Simulation summary

| crystal | case | theory | remark | pKa at 25 °C |
|---|---|---|---|---|
| the aqueous equilibrium [Pb(C6H5O2)(H2O)2]⁺ ⇌ [Pb(C6H4O2)(H2O)2] + H⁺ | ligand, in any protonation state: catecholate | DLPNO-CCSD(T)/CBS//B3LYP-D4 plus ωB97M-V/SMD solvation with no outer waters and a literature proton hydration energy | the same calculation in ωB97M-V/SMD missed its lab check; the method's mean absolute error on like measurements is 4.4 log units | 3.9 |
| reaction of [In(C₁₀H₁₃N₂O₈)(H₂O)] with H₂O in water to give [In(C₁₀H₁₂N₂O₈)(H₂O)₂]⁻ and H⁺ | ligand, in any protonation state: ethylenediaminetetraacetate | PBE0-D3(BJ)/SMD//B3LYP-D4 with 12 explicit outer waters | the same calculation in ωB97M-V/SMD missed its lab check; the method's mean absolute error on like measurements is 2.2 log units | 4.6 |
| dissociation of [Sr(C₂HO₄)(H₂O)₆]⁺ into [Sr(C₂O₄)(H₂O)₆] and H⁺ in aqueous solution | ligand, in any protonation state: oxalate | r2SCAN-D4/SMD//B3LYP-D4 with 12 explicit outer waters | the same calculation in ωB97M-V/SMD missed its lab check; the method's mean absolute error on like measurements is 2.6 log units | 1.0 |
| ionization of [Co(HSO₄)(H₂O)₅]²⁺ in water to H⁺ and the conjugate base [Co(SO₄)(H₂O)₅]⁺ | ligand, in any protonation state: sulfate | LC-ωPBE-D3(BJ)/SMD//B3LYP-D4 with no outer waters and a literature proton hydration energy | the same calculation in ωB97M-V/SMD missed its lab check; the method's mean absolute error on like measurements is 4.1 log units | -9.5 |
| the aqueous equilibrium [Pt(C2O4)(H2O)2] ⇌ [Pt(C2O4)(OH)(H2O)]⁻ + H⁺ | ligand, in any protonation state: oxalate | r2SCAN-D4/SMD//B3LYP-D4 with no outer waters and a literature proton hydration energy | the same calculation in ωB97M-V/SMD missed its lab check; the method's mean absolute error on like measurements is 4.0 log units | 3.0 |
| [TeCl(OH)₃(H₂O)₂] = [TeOCl(OH)₂(H₂O)]⁻ + H₂O + H⁺ in water | - | ωB97M-V/C-PCM//B3LYP-D4 with no outer waters and a literature proton hydration energy | the same calculation in ωB97M-V/SMD missed its lab check | 4.8 |
| [GeCl(H₂O)₂]⁺ + H₂O ⇌ [GeCl(OH)(H₂O)₂] + H⁺ (aq) | - | r2SCAN-D4/SMD//B3LYP-D4 with no outer waters and a literature proton hydration energy | the same calculation in ωB97M-V/SMD missed its lab check; the method's mean absolute error on like measurements is 4.0 log units | -3.5 |
| [Pb(C₆H₄O₂)(H₂O)₂] = [Pb(C₆H₄O₂)(OH)]⁻ + H₂O + H⁺ in water | ligand, in any protonation state: catecholate | LC-ωPBE-D3(BJ)/SMD//B3LYP-D4 with no outer waters and a literature proton hydration energy | the same calculation in ωB97M-V/SMD missed its lab check; the method's mean absolute error on like measurements is 4.1 log units | 12.3 |
| the aqueous equilibrium [Y(C6H5O7)(H2O)5] ⇌ [Y(C6H4O7)(H2O)5]⁻ + H⁺ | ligand, in any protonation state: citrate | r2SCAN-D4/SMD//B3LYP-D4 with no outer waters and a literature proton hydration energy | the same calculation in ωB97M-V/SMD missed its lab check; the method's mean absolute error on like measurements is 4.0 log units | 13.4 |
| acid dissociation [Sn(NH₃)(H₂O)₄]²⁺ ⇌ [Sn(NH₃)(OH)(H₂O)₂]⁺ + H₂O + H⁺ in water | - | ωB97M-V/C-PCM//B3LYP-D4 with no outer waters and a literature proton hydration energy | the same calculation in ωB97M-V/SMD missed its lab check | -5.7 |
| the aqueous equilibrium [Sn(C3H2O4)(H2O)2] ⇌ [Sn(C3H2O4)(OH)]⁻ + H2O + H⁺ | ligand, in any protonation state: malonate | PBE0-D3(BJ)/SMD//B3LYP-D4 with 12 explicit outer waters | the same calculation in ωB97M-V/SMD missed its lab check; the method's mean absolute error on like measurements is 2.2 log units | 4.8 |
| reaction [TiO(C₂H₃O₂)₂(H₂O)₂](aq) ⇌ [Ti(C₂H₃O₂)₂(OH)₃]⁻(aq) + H⁺(aq) | ligand, in any protonation state: acetate | LC-ωPBE-D3(BJ)/SMD//B3LYP-D4 with no outer waters and a literature proton hydration energy | the same calculation in ωB97M-V/SMD missed its lab check; the method's mean absolute error on like measurements is 4.1 log units | 6.4 |